Simulation summary

vacancy on the Si site near the interface of HfO2/SiO2 on Si0.75Ge0.25(001) pseudomorphic to Si, IF 4, lower (001) Si0.75Ge0.25 face against SiO2, depth 7.3 Å in Si0.75Ge0.25, NN: 1 Ge, 3 Si | HSE06 hybrid DFT (remark: one site in one model; this method missed its lab check) | one third of the trace of the 73Ge hyperfine tensor A, atom with the most spin, charge state 0 -77.0 MHz
regular Ge-Ge bond with 2 added H atoms near the nitrided GeO2/Ge(001) interface, 1.1 Å deep in Ge, measured from interface 2 | HSE06 hybrid DFT (remark: one site in one model; this method missed its lab check) | one third of the trace of the 73Ge hyperfine tensor A, atom with the most spin, charge state +1 -284.0 MHz